Computed values

r2SCAN gives CaMg10Ag2 (Fmmm) an average Ca Bader charge of 1.33 e, an average Mg Bader charge of 0.81 e and an average Ag Bader charge of -2.75 e.
r2SCAN+U gives double perovskite Ba2CoWO6 an average Ba Bader charge of 1.60 e, an average Co Bader charge of 1.44 e, an average W Bader charge of 3.14 e and an average O Bader charge of -1.30 e.
r2SCAN+rVV10 predicts that TlCuSbTe3 (P2_1/m, no. 11) has an average Tl Bader charge of 0.46 e, an average Cu Bader charge of 0.19 e, an average Sb Bader charge of 0.65 e and an average Te Bader charge of -0.43 e.
r2SCAN+U predicts that Rb2Pu2O7 (P2_1/c, no. 14) has an average Rb Bader charge of 0.89 e, an average Pu Bader charge of 2.72 e and an average O Bader charge of -1.03 e.
r2SCAN predicts that Mg2TaPd9 (P4/mmm, no. 123) has an average Mg Bader charge of 1.61 e, an average Ta Bader charge of 1.66 e and an average Pd Bader charge of -0.54 e.
r2SCAN gives Sr8Rh3RuO16 (I-4, no. 82) an average Sr Bader charge of 1.60 e, an average Rh Bader charge of 1.54 e, an average Ru Bader charge of 2.01 e and an average O Bader charge of -1.21 e.
r2SCAN predicts that HfZrSi2 (Pmn21) has an average Hf Bader charge of 1.36 e, an average Zr Bader charge of 1.34 e and an average Si Bader charge of -1.35 e.
r2SCAN predicts that YRhCu (P-6m2) has an average Y Bader charge of 1.75 e, an average Rh Bader charge of -1.28 e and an average Cu Bader charge of -0.48 e.
r2SCAN gives PdCu6Zn2 (C2/m, no. 12) an average Pd Bader charge of -0.52 e, an average Cu Bader charge of -0.02 e and an average Zn Bader charge of 0.31 e.
r2SCAN predicts that SrPd2Sn2 (C2/m, no. 12) has an average Sr Bader charge of 1.44 e, an average Pd Bader charge of -0.79 e and an average Sn Bader charge of 0.07 e.
r2SCAN predicts that AuSb2Se (C2/m, no. 12) has an average Au Bader charge of -0.72 e, an average Sb Bader charge of 0.65 e and an average Se Bader charge of -0.58 e.
r2SCAN predicts that Sc3Ag4Si4 (Immm) has an average Sc Bader charge of 1.58 e, an average Ag Bader charge of -0.55 e and an average Si Bader charge of -0.63 e.
r2SCAN predicts that Ce2In (P6_3/mmc, no. 194) has an average Ce Bader charge of 0.85 e and an average In Bader charge of -1.70 e.
r2SCAN+rVV10 gives Sr2SbO2Te2 (C2/m) an average Sr Bader charge of 1.55 e, an average Sb Bader charge of 1.38 e, an average O Bader charge of -1.38 e and an average Te Bader charge of -0.86 e.
r2SCAN gives Ca2AgAu2 (Immm, no. 71) an average Ca Bader charge of 1.41 e, an average Ag Bader charge of -0.44 e and an average Au Bader charge of -1.19 e.
r2SCAN predicts that Ba2Ir2Ga2B (C2/m, no. 12) has an average Ba Bader charge of 1.29 e, an average Ir Bader charge of -1.38 e, an average Ga Bader charge of -0.05 e and an average B Bader charge of 0.26 e.